{"compound": "pristine Mo(110)", "system": "band of the antisymmetric deformation of CH3 bonded to three Mo (the higher in wavenumber of 2 such; one mode per cell) at the reacting site after the step GaMe3 → GaMe2* + Me*, 1.1 nm² supercell", "method": "PBEsol", "remark": "such values missed their lab check in r2SCAN+rVV10; the product may have lower forms", "harmonic vibrational wavenumber ν̃ [1/cm]": 1228}
{"compound": "hydrogen-terminated silicon (110) surface with a single hydrogen atom on every outermost silicon atom", "system": "ordered monolayer of the alkene C20H40 (Si-H* + R-CH=CH2 → Si-CH2CH2R*, R = octadecyl), molecular coverage 4.79 nm⁻², 2 per periodic cell", "method": "r²SCAN+rVV10 on rev-vdW-DF2 geometries", "remark": "this kind of calculation missed its lab check; such changes were mostly too negative", "vacuum level shift ΔE_vac on coating, excluding band bending [eV]": -0.73}